## an isolated pair of neutral Ca and Hg atoms, lowest electronic state found, head-on collision, by centre-of-mass energy
scalar-relativistic ωB97M-V results
remark: not checked against measurements
distance of closest approach (at 1000 eV): 0.638 Å
distance of closest approach (at 3000 eV): 0.4499 Å

## ferroelectric Pca2_1 Hf0.5Zr0.5O2(001) film sandwiched between W(110) electrodes under short-circuit conditions, 8 cation planes thick, ordered alloy, bcc W strained to fit the film, abrupt single-domain model, polarization counted from cubic fluorite, with 1/2 O removed and 1/2 N added for each outermost cation at its top interface
PBEsol on r²SCAN+rVV10 geometries results
remark: not checked against measurements; such voltages were far off in lab checks, mostly with the wrong sign
built-in voltage (top electron barrier minus bottom, at zero displacement field): -0.23 V

## the gas-phase reaction Se(nPr)2 → SeH(nPr) + propene
ωB97M(2)//PBE0-D3(BJ) results
remark: not checked against measurements
reaction enthalpy at 298 K: 85.4 kJ/mol

## monoclinic hafnium dioxide (space group P2_1/c), aluminum–vacancy defect pair (Al_Hf–V_O), charge 0, spin 1/2, on the O site with 3 Hf at a mean 2.08 Å, about C1 symmetry, nucleus: O with 1 Al at 1.91 Å and 2 Hf at 2.03 to 2.05 Å, 3.69 Å from the atom with the most spin
DFT-HSE06 results
isotropic ¹⁷O hyperfine coupling a: -15.3 MHz
axial ¹⁷O hyperfine coupling b (A∥ = a + 2b): -2.64 MHz
quadrupole coupling eQVzz/h of ¹⁷O: 0.66 MHz
field-gradient asymmetry η: 0.89
net spin on the atom (in its Voronoi cell): 0.040 electrons
net s spin on the atom (in its PAW sphere): 0.002 electrons

## AlClI3(a) → AlClI2(a) + I(a) on CoAl(110)-Al/Co
RPBE//rev-vdW-DF2 results
remark: this method puts whole depositions too far uphill; an adsorbate has partly split
reaction energy (each species adsorbed separately): -1.59 eV

## gaseous Hf(GeH3)Cl3, name: trichloro(germyl)hafnium
binary-encounter-Bethe (BEB) theory on Hartree-Fock orbitals with an ωB97M-V threshold results
remark: not checked against measurements; Hartree-Fock's electronic state may differ from DFT's
peak total electron-impact ionization cross section: 16.9 Å²
electron energy at the peak of the ionization cross section: 68 eV

## further O atom added to Ir(111) with an existing O coverage of 9.7 atoms nm⁻², 1.03 nm² cell
optB88-vdW//rev-vdW-DF2 results
remark: the same calculation in rev-vdW-DF2 missed its lab check on clean surfaces; the search may have missed a lower arrangement of the layer
formation energy (against H2O(g) and H2(g)): 1.60 eV
change in adsorption energy from the clean surface (positive if weaker): 1.20 eV

## pristine ruthenium (0001) substrate, surface Ru atom (bonded to 9 Ru, and to N of the adsorbate; 0.1 Å above the adsorbate-free surface's top heavy atom) beside intact adsorbed SiMe3(NMe2), coverage 0.99 per nm²
r²SCAN ΔSCF on r²SCAN+rVV10 geometries results
remark: its lab check passed, but had no case like this
core-level Ru 3d5/2 binding energy (from the Fermi level, calibrated to one measured line): 279.75 eV
core-level Ru 3d5/2 binding-energy shift (relative to the substrate's own line): -0.25 eV
initial-state part of the Ru 3d5/2 shift (relative to the substrate's own line): -0.20 eV
final-state (screening) part of the Ru 3d5/2 shift (relative to the substrate's own line): -0.05 eV

## InGaZnO4 (amorphous), O atom (bonded to 1 In and 2 Ga; 2.96 Å from the defect) at interstitial H (charge -1; as a hydroxyl; nearest metals Ga at 2.2 Å, Ga at 2.5 Å, Ga at 2.7 Å, Zn at 2.8 Å and In at 3.0 Å)
DFT-r2SCAN results
remark: such values missed their lab check; a learned potential made the glass; metals trap two of the electrons, and in HSE06 such forms are almost never as stable as charge +1; includes a lasting rearrangement of the glass
quadrupole coupling C_Q of ¹⁷O: 5.17 MHz
field-gradient asymmetry η: 0.89

## cleavage of the Ge–H bond in the SiGe cluster model Ge(GeH3)2(SiH3)–H by HF in aqueous solution, 3 further explicit waters, etchant at 1 mol/L, direct path with no adduct
PBE0-D3(BJ)/SMD//B3LYP-D4 results
remark: this method missed its lab check; ωB97M-V's barriers for Ge and SiGe are far above those from measured etch rates
Gibbs energy barrier at 25 °C (largest rise from the reactants or any minimum reached first): 143.8 kJ/mol
log10 of the Eyring rate per bond in s⁻¹ (25 °C, 1 mol/L of etchant): -12.4

## wurtzite aluminum nitride (space group P6_3mc), vacancy–hydrogen defect pair (V_Al–H_i), charge -2, Cs symmetry, local vibrational mode: the 2nd highest of 3, a bend or wag of H across its bond to N
DFT-r2SCAN results
isotope shift of the harmonic wavenumber (¹⁵N in place of ¹⁴N at an N 1.03 Å from the defect's H): -3.1 cm-1

## niobium arsenide (NbAs) (space group I4_1md), free-standing 1.18 nm thick (001) film, 8 atomic layers, unlike faces with the top one Nb-terminated, with 8.3 N atoms/nm² adsorbed in an ordered layer on the top face
DFT-r2SCAN results
density of states at the Fermi level (per atom of the conductor): 0.460 states/(eV atom)

## interstitial S at the asymmetric 52.2° grain boundary (3 -4 0)/(2 -11 10) (Σ75) in fcc Cu, site ranked 3 of 62 from the most stable by a learned potential, 1.04 solute atoms per nm²
DFT-PBEsol results
remark: not checked against measurements
segregation energy from its most stable site in bulk Cu (negative if bound): -0.98 eV

## SiN(a) → N(a) + Si(a) on the NiSi2(111) surface terminated by Si
r²SCAN+rVV10//rev-vdW-DF2 results
remark: not checked against measurements
reaction energy (each species adsorbed separately): 1.03 eV

## gas-phase dissociative electron attachment e⁻ + Zn(tBu)2 → Zn(tBu)⁻ + tBu
r²SCAN-D4//ωB97X-D3(BJ) results
remark: not checked against measurements
thermochemical threshold energy at 0 K: 1.30 eV

## (101) surface of α-cristobalite (SiO2) with 4.9 Cl nm⁻², recoil ejection of O from the surface, kick along the outward normal to the O atom, which has 2 O-Si bonds to the surface and lies 1.87 Å below the highest atom, 1.63 nm² cell at 0 K
PBEsol on r²SCAN geometries results
remark: not checked against measurements
frozen-atom removal energy (to take neutral O far away with every atom frozen): 9.56 eV